Simulation summary

Q: What does PET-OMat-S (machine-learned potential) give for the (10-11) surface of europium cadmium antimonide (EuCd2Sb2) (space group P-3m1, No. 164) (10.7 Å thick film)?
A: The surface formation energy is 0.29 J/m².

Task: estimate the TM result for the (100) surface of Mg-Ag-Cu compound MgAg2Cu (space group I4/mmm, No. 139) (8.0 Å thick film) (remark: doubtful: it includes the strain energy of another functional's geometry).
Answer: surface formation energy 1.37 J/m²

Task: estimate the OFR2 result for the (001) surface of Mg-Au-Ag compound Mg2Au2Ag3 (space group C2/m, No. 12) (12.9 Å thick film) (remark: doubtful: it includes the strain energy of another functional's geometry).
Answer: surface formation energy 1.13 J/m²

Task: estimate the r2SCAN meta-GGA result for the (010) surface of BaYCuSe3 (space group P21/m) (8.2 Å film).
Answer: surface formation energy 0.66 J/m²

Task: estimate the mBEEF result for the (100) surface of zirconium iridium arsenide (ZrIrAs) (space group Imm2, No. 44) (8.3 Å thick film) (remark: doubtful: it includes the strain energy of another functional's geometry).
Answer: surface formation energy 1.81 J/m²

Q: What does DFT-LDA give for the (10-10) surface of silver antimonide (AgSb3) (space group R-3m, No. 166) (12.1 Å thick film) (remark: doubtful: it includes the strain energy of another functional's geometry)?
A: The surface formation energy is 0.70 J/m².

Q: What does r2SCAN meta-GGA give for the (110) surface of Y-Ag-In compound YAg2In (space group Fm-3m, No. 225) (9.7 Å thick film)?
A: The surface formation energy is 1.13 J/m².

Q: What does r2SCAN meta-GGA give for the (110) surface of hafnium vanadium carbide (Hf2VC3) (space group I4/mmm, No. 139) (9.0 Å thick film)?
A: The surface formation energy is 1.39 J/m².